Zr6FeCo5 (Cmmm), (010) surface, 6.7 Å film | PET-OMat-S (machine-learned potential) | surface formation energy: 1.50 J m-2
intermetallic TiVMoCo (F-43m, cubic), (110) surface, 6.3 Å thin film | HSE06 (remark: doubtful: it includes the strain energy of another functional's geometry) | surface formation energy: 2.97 J m-2
nickel vanadium sulfide NiV2S4 (C2/m, monoclinic), (001) surface, 5.2 Å thin film | MACE-MPA-0 (machine-learned potential) | surface formation energy: 1.07 J m-2
intermetallic PuRh3 (Pm-3m, cubic), (111) surface, 11.4 Å thin film | HISS (remark: doubtful: it includes the strain energy of another functional's geometry) | surface formation energy: 0.91 J m-2
PbSSnTe (P2_1/m, monoclinic), (010) surface, 4.3 Å thin film | r²SCAN | surface formation energy: 0.16 J m-2
niobium manganese phosphide NbMn4P2 (P4_2/mnm, tetragonal), (100) surface, 16.7 Å thin film | MACE-MPA-0 (machine-learned potential) | surface formation energy: 1.95 J m-2
intermetallic SrMgNiGa (R3m, rhombohedral), (11-20) surface, 8.5 Å thin film | MS-PBEl (remark: doubtful: it includes the strain energy of another functional's geometry) | surface formation energy: 0.85 J m-2
Zr5Zn4Ga (P4/mmm), (110) surface, 6.5 Å film | LDA (remark: doubtful: it includes the strain energy of another functional's geometry) | surface formation energy: 1.83 J m-2
intermetallic La4Pd2Ag5 (P2/m, monoclinic), (100) surface, 22.1 Å thin film | PBEsol | surface formation energy: 0.98 J m-2
Pb6S5Te (C2/m, monoclinic), (100) surface, 10.4 Å thin film | HSE06 | surface formation energy: 0.34 J m-2
intermetallic Pt2AgZn2 (P4/mbm, tetragonal), (100) surface, 7.3 Å thin film | PBEsol | surface formation energy: 1.73 J m-2
V5Mo4Rh (P4/mmm), (101) surface, 11.9 Å film | r2SCAN+rVV10 | surface formation energy: 3.47 J m-2
CKNO (R3m, rhombohedral), (11-20) surface, 6.2 Å thin film | HSE06 | surface formation energy: 0.17 J m-2
Ti2TaMn (P4/mmm), (110) surface, 4.2 Å film | TM (remark: doubtful: it includes the strain energy of another functional's geometry) | surface formation energy: 2.54 J m-2
intermetallic Cu8Al (I4/mmm, tetragonal), (100) surface, 7.6 Å thin film | TM (remark: doubtful: it includes the strain energy of another functional's geometry) | surface formation energy: 2.15 J m-2
intermetallic Nb2V3Al (P6_3/mmc, hexagonal), (10-10) surface, 8.4 Å thin film | r²SCAN | surface formation energy: 2.60 J m-2